Computed values

formula & space group & case & functional & result \\
\hline
(001)-oriented Y5Rh4Ir surface & P4/mmm & half a plane of Y termination above Rh, Y, Rh, Y and Ir & DFT-r2SCAN & Δz of surface Y (positive away from the slab center) -0.24 Å \\
(0001)-oriented SmAu3Al7 surface & R-3c & half a plane of Sm termination above 3 Al & DFT-r2SCAN & Δz of surface Sm (positive away from the slab center) -0.14 Å \\
(110)-oriented MgNi2O4 surface & I4_1/a & half a plane of Mg termination above O & DFT-r2SCAN & Δz of surface Mg (positive away from the slab center) -0.72 Å \\
(010)-oriented Zr6CuO surface & P-1 & half a plane of O termination above Zr & DFT-r2SCAN & Δz of surface O (positive away from the slab center) -0.28 Å \\
(011)-oriented Mn3B4 surface & Immm & half a plane of Mn termination above Mn and B & DFT-r2SCAN & Δz of surface Mn (positive away from the slab center) -0.15 Å \\
(111)-oriented GdTe2 surface & P4/nmm & Gd termination above Te & r2SCAN+rVV10 & Δz of surface Gd (positive away from the slab center) -0.33 Å \\
(10-10)-oriented NdAuSb surface & P6_3/mmc & 0.5 Nd (out of 2 Nd) termination above Au (out of AuSb), Sb (out of AuSb), 1.5 Nd (out of 2 Nd) and AuSb & DFT-r2SCAN & Δz of surface Nd (positive away from the slab center) -0.44 Å \\
(100)-oriented Cu2ZnSnTe2Se2 surface & C2 & half a plane of Cu termination above TeSe & r2SCAN+rVV10 & Δz of surface Cu (positive away from the slab center) -1.20 Å \\
(010)-oriented AgS2O6F2 surface & P2_1/c & half a plane of F termination above O, half a plane of O, S, S, O, O, 2 O (out of 3 O), half a plane of F and 2 Ag & DFT-r2SCAN & Δz of surface F (positive away from the slab center) -0.14 Å \\
(010)-oriented Ba2CaUO6 surface & P2_1/c & O termination above O and Ba2CaUO2 & DFT-r2SCAN & Δz of surface O (positive away from the slab center) -0.36 Å \\
(100)-oriented LaRuSi3 surface & I4mm & LaRuSi3 termination above LaRuSi3 & DFT-r2SCAN & Δz of surface La (positive away from the slab center) -0.10 Å; Δz of surface Ru (positive away from the slab center) -0.04 Å; Δz of surface Si (positive away from the slab center) -0.06 Å \\
(310)-oriented Sr2RhIrO6 surface & C2/m & Sr termination above O & DFT-r2SCAN & Δz of surface Sr (positive away from the slab center) -0.03 Å \\
(102)-oriented EuBi2O4Br surface & P4/mmm & O termination above O and Bi & DFT-r2SCAN & Δz of surface O (positive away from the slab center) -0.27 Å \\
C13H10CdFNO5 & P-1 & (-111) surface, ending in O (out of C2O2) over CHO (out of C2H5O2F), CH4OF (out of C2H5O2F), C2O (out of C2O2) and 2 C & r2SCAN+rVV10 & Δz of surface O (positive away from the slab center) 0.02 Å \\
Ti6N5 & C2/m & (131) surface, ending in Ti6N5 over Ti6N5 & DFT-r2SCAN & Δz of surface Ti (positive away from the slab center) -0.10 Å; Δz of surface N (positive away from the slab center) 0.07 Å \\
(0001)-oriented Sr5As3H surface & P6_3/mcm & half a plane of Sr2H termination above Sr3As3 & r2SCAN+rVV10 & Δz of surface Sr (positive away from the slab center) -0.11 Å; Δz of surface H (positive away from the slab center) -0.89 Å \\
(100)-oriented NdPtGa surface & Pnma & Nd termination above Ga & DFT-r2SCAN & Δz of surface Nd (positive away from the slab center) -0.23 Å \\
(001)-oriented Sc2FeGe2 surface & C2/m & Sc termination above Ge & DFT-r2SCAN & Δz of surface Sc (positive away from the slab center) -0.09 Å \\
Ba6TeSe2S3 & C2/m & (11-2) surface, ending in Ba over Ba4TeSe2S3 & r2SCAN+rVV10 & Δz of surface Ba (positive away from the slab center) 0.01 Å \\
(010)-oriented Cu7Ag surface & Cmmm & half a plane of CuAg termination above 2 Cu & DFT-r2SCAN & Δz of surface Ag (positive away from the slab center) 0.03 Å; Δz of surface Cu (positive away from the slab center) -0.25 Å \\
(100)-oriented La(SO4)Cl surface & P2_1/c & O termination above SO & DFT-r2SCAN & Δz of surface O (positive away from the slab center) 0.00 Å \\
(001)-oriented C6H16Ag2Cl4N2 surface & P2_1/c & Cl termination above H & r2SCAN+rVV10 & Δz of surface Cl (positive away from the slab center) -0.01 Å \\
PuS & R-3m & (0001) surface, ending in half a plane of S over Pu & DFT-r2SCAN & Δz of surface S (positive away from the slab center) -0.16 Å \\
InGeSbO6 & P42nm & (100) surface, ending in 2 O over O & DFT-r2SCAN & Δz of surface O (positive away from the slab center) 0.17 Å \\
(001)-oriented La3B2N4 surface & Immm & La termination above 2 N & DFT-r2SCAN & Δz of surface La (positive away from the slab center) -0.22 Å \\
(010)-oriented BaIrIn2 surface & Cmcm & Ba termination above 2 In & DFT-r2SCAN & Δz of surface Ba (positive away from the slab center) -0.11 Å \\
(010)-oriented HfSe3 surface & Cmcm & 2 Se termination above Hf & r2SCAN+rVV10 & Δz of surface Se (positive away from the slab center) 0.01 Å \\
(101)-oriented TbCo2Si2 surface & I4/mmm & Si termination above Co & DFT-r2SCAN & Δz of surface Si (positive away from the slab center) 0.07 Å \\
(110)-oriented ScSn3 surface & Cmcm & Sn termination above Sn, Sn and Sc & DFT-r2SCAN & Δz of surface Sn (positive away from the slab center) -0.32 Å \\
(0001)-oriented Nb5N6 surface & P6_3/mcm & half a plane of Nb termination above 3 N & DFT-r2SCAN & Δz of surface Nb (positive away from the slab center) -0.36 Å \\
(001)-oriented SrCo4O8 surface & C2/m & half a plane of Sr termination above 4 O & r2SCAN+U & Δz of surface Sr (positive away from the slab center) -0.35 Å \\
(10-1)-oriented BiSnBS4 surface & P2_1 & SnS termination above 2 S & r2SCAN+rVV10 & Δz of surface S (positive away from the slab center) 0.03 Å; Δz of surface Sn (positive away from the slab center) -0.05 Å \\